Simulation summary

Q: What does harmonic transition-state theory on optB88-vdW//rev-vdW-DF2 give for the reaction Ru(Me-amd)2(CO)2* + O* → Ru(Me-amd)(CO)2* + CH3NC(CH3)(O)NCH3* on Ru(0001) (Me-amd: N,N'-dimethylacetamidinate) (remark: the same calculation in rev-vdW-DF2 missed its lab check on barriers; a ligand is bound by another atom than usual; the saddle is only one stage's, and another may be higher; the barrier may be far too high, as the path may not begin at the reactant's lowest pose; DFT didn't follow the whole path)?
A: The log10 of the reverse reaction rate per site in s⁻¹ at unit coverages and 300 °C is -0.9.

Q: What does r2SCAN give for an O atom (bonded to 2 In and 2 Ga; 3.12 Å from the defect) at an O vacancy (charge 0; the missing O was bonded to 2 In and 2 Ga; nearest metals In at 1.7 Å, Ga at 1.7 Å, In at 2.1 Å, Ga at 2.9 Å and Ga at 3.6 Å) in amorphous In-Ga mixed oxide with a molar In-to-Ga ratio of 2:1 (remark: such values missed their lab check; a learned potential made the glass; includes a lasting rearrangement of the glass)?
A: The ¹⁷O quadrupole coupling C_Q (eQV_zz/h) is 1.81 MHz and the electric field gradient asymmetry parameter is 0.51.

Q: What does HSE06 ΔSCF on r2SCAN+rVV10 geometries give for a C atom (in C4H10Ga; bonded to 3 H and C; one of 2 alike) of reacted GaEt3 (split into C4H10ClGa (with Cl from the slab, on Cl) and C2H5 (on Ge)) on Si0.5Ge0.5(100)-(2×1) slab whose dimer atoms each carry one Cl (surface coverage 0.82 nm⁻²) (remark: its lab check passed, but had no case like this; one random arrangement of the alloy; other products may be lower)?
A: The C 1s core ionization energy (relative to the vacuum level of the surface with no adsorbate, calibrated using one experimental peak) is 290.08 eV.

Task: estimate the LAK on r2SCAN geometries result for a Zn atom (bonded to 4 O; 2.81 Å from the defect) at an O vacancy (charge +2; the missing O was bonded to 4 Zn; nearest metals Zn at 2.2 Å, Zn at 2.4 Å, Zn at 2.5 Å, Zn at 2.8 Å and Zn at 3.5 Å) in amorphous In-Zn oxide (In:Zn = 1:3) (remark: such values missed their lab check; a learned potential made the glass).
Answer: ⁶⁷Zn quadrupole coupling C_Q (eQV_zz/h) 35.4 MHz

Q: What does PBE0-D3(BJ) on r2SCAN+rVV10 geometries give for the reaction As-As + H2 → As-H + H-As of one molecule with one As-As bond in amorphous As2Se3 (at one 2.54 Å bond picked for a low transition state, with the attacked As bonded to 2 Se and 1 As, and the leaving As to 2 Se and 1 As at angles of 84° and 99° to the bond) (remark: the same calculation in r2SCAN+rVV10 missed its lab check on reaction energies; a learned potential made the glass)?
A: The E(product) − E(empty glass) − E(free molecule) is 0.64 eV.

Q: What does LDA give for a bilayer of PtSSe (S-Pt-Se from the bottom) on PtSSe (Se-Pt-S from the bottom) midway between AcB CaB and AcB AbC stacking (sites lettered from the bottom, anions in capitals) (remark: not checked against measurements)?
A: The energy relative to AcB CaB stacking is 33.68 meV per unit cell and the d_int (distance between the layers' facing atomic planes) is 2.671 Å.

Q: What does rev-vdW-DF2 give for the reaction SiH3CH3* → SiH2CH3* + H* on Si-terminated MnP-type RhSi(011) (axes b < a < c) precovered with 20.2 Rh per nm² (1.58 nm² cell) (remark: the saddle has no imaginary mode on a rigid slab; the saddle is mainly another motion than the bond's breaking; further bonds break past the saddle)?
A: The breaking Si-H bond distance at the TS is 1.74 Å, the q_ads(TS), net Bader charge is 0.39 e and the ZPVE correction to the forward barrier height is -0.03 eV.

Q: What does PBEsol on r2SCAN geometries give for manganese diffusion via vacancies in TiTaN2 in #141 (atomically ordered alloy, impurity substituting for nitrogen and paired with a vacant nitrogen site) (remark: the same calculation in r2SCAN missed its lab check; a lower path may be missing)?
A: The activation energy of diffusion at a fixed vacancy concentration is 1.57 eV.

Task: estimate the r2SCAN ΔSCF result for a defect pair of tellurium substituting for arsenic and a vacancy on the gallium sublattice in gallium arsenide (charge -2, atom: Te with 3 Ga at 2.63 Å, part of the defect) (remark: such values missed their lab check, which had only other elements; one k-point can split like atoms by about 0.3 eV).
Answer: Te 3d core-level shift with respect to Te_As in the +1 charge state -1.17 eV, initial-state contribution to the Te 3d core-level shift relative to substitutional Te on the As site in charge state +1 -1.20 eV and Te 3d XPS shift due to final-state effects (referenced to tellurium substituting for arsenic in the +1 charge state) 0.03 eV

Q: What does PBEsol on HSE06 geometries give for a defect pair of cadmium substituting for gallium and phosphorus substituting for nitrogen in gallium nitride (charge 0, spin 1/2, about Cs symmetry, nucleus: Ga with 3 N at 1.92 to 1.94 Å and 1 P at 2.22 Å, 2.22 Å from the atom with the most spin, mean of 2 alike)?
A: The ⁶⁹Ga quadrupolar coupling constant C_Q is 9.57 MHz and the integrated spin magnetization in the atom's Voronoi volume is 0.008 electrons.

Task: estimate the transition-state theory on rev-vdW-DF2//r2SCAN+rVV10 result for the reaction O-SiH3* + MeNH2 → O-SiH2(NHMe)* + H2 (co-reactant's ligand exchange; following O-H* + SiH3(NiPr2) → O-SiH3* + HNiPr2; the grafted Si is bonded to one O of the surface) on α-cristobalite SiO2(101) at a hydroxyl coverage of 4.9 nm⁻² (one OH per silanol Si) (lateral cell size 1.63 nm²) (remark: r2SCAN+rVV10 missed its lab check on barriers; a higher saddle may lie on the way).
Answer: log10 of the first-order rate constant in s⁻¹ for barrier crossing from the adsorbed state at 300 °C -0.1 and log10 of the first-order rate constant in s⁻¹ for barrier crossing from the adsorbed state at 400 °C 1.4

Q: What does LAK on r2SCAN geometries give for an In atom (with a share of the trapped electrons; neighbours O at 2.15, 2.26, 2.28 and 2.31 Å; nearest metal Zn at 2.63 Å; 3.48 Å from the defect) at interstitial H (charge -1; as a hydroxyl; nearest metals Zn at 2.5 Å, Zn at 2.5 Å, In at 2.6 Å, In at 2.9 Å and In at 3.1 Å) in amorphous In-Zn oxide (In:Zn = 1:1) (remark: such values missed their lab check, which had only other elements; a learned potential made the glass; it may ionize in a larger cell; metals trap two of the electrons, and in HSE06 such forms are almost never as stable as charge +1; includes a lasting rearrangement of the glass)?
A: The C_Q (e²qQ/h) of ¹¹⁵In is -248 MHz and the electric field gradient asymmetry parameter is 0.22.

Task: estimate the r2SCAN + T-matrix result for lanthanum substituting for silicon in 4H-silicon carbide (polytype 4H, cubic (k) Si lattice site, charge state q = -1) (remark: not checked against measurements; the defect's scattering is probably a little low; a charged defect's resonance can depend on the cell's size).
Answer: lowest-lying phonon scattering resonance frequency, phase-shift derived, sharp or broad 2.9 THz

Q: What does r2SCAN+rVV10 give for monoclinic Hf0.75Zr0.25O2 (P21/c) alloyed with Si at 6.25% of the metal sites (unstressed, disorder represented by a single Hf23Zr7Si2O64 quasirandom cell)?
A: The mean BEC of Si is 4.08 e, the mean BEC of Hf is 5.12 e, the mean BEC of Zr is 5.21 e and the mean BEC of O is -2.54 e.

Task: estimate the r2SCAN result for hafnium nitride in #225 (fully relaxed (110)[1-10] shear deformation).
Answer: small-strain shear modulus 264 GPa

Q: What does r2SCAN+rVV10 give for PH3 on pristine β-Mo2N-type tetragonal W2N(001) (molecular adsorption, coverage 0.68 nm⁻²) (remark: the surface is metastable, as it has a lower form; at best metastable, as a reacted form is lower in r2SCAN+rVV10)?
A: The length of the shortest adsorbate-to-surface P-W bond is 2.47 Å and the largest change in P–H bond distance upon adsorption is -0.006 Å.